Simulation summary

HSE run on HfZrO4 [Pc], F on O's site next to W on Hf's site, polar orthorhombic phase, Hf and Zr in alternate (001) planes, charge -1, spin 1, on the O site with 2 Hf and 1 Zr at a mean 2.11 Å, about C1 symmetry finished: total fluorine spin population = 0.04 electrons, total hafnium spin population = 0.04 electrons, total oxygen spin population = 0.38 electrons, total tungsten spin population = 1.58 electrons, total zirconium spin population = -0.05 electrons
rev-vdW-DF2 run on SiO2(101) (α-cristobalite, 4.9 single silanols/nm²), band of the Si-O stretch of OH bonded to Si (2 modes per cell) at the reacting site before the step Mg-O-H* + Hf(NMe2)4 → Mg-O-Hf(NMe2)3* + HNMe2 (earlier: MgCp2 binds at O-H and loses Cp as CpH, then H2O replaces the grafted group's Cp with OH, releasing CpH), 1.6 nm² supercell (remark: such values missed their lab check in r2SCAN+rVV10; other bonds also changed, which the equation doesn't show) finished: intensity-weighted mean harmonic frequency = 869 cm-1
HSE run on InAl3As4 [P-43m], Er substituting for Al, atomically ordered alloy finished: stable dopant charge state q (the only one) = 0.00 e
GGA-PBEsol run on polar orthorhombic (Pca21) HfO2 with Ce on 12.5% of the cation sites, (001) film at -2% biaxial strain, one quasi-random Hf28Ce4O64 cell, single domain, axis 1 the long one and 3 along the polarization as counted from fluorite (remark: not checked against measurements) finished: elastic stiffness C44 = 88 GPa, elastic stiffness C55 = 90 GPa, elastic stiffness C66 = 132 GPa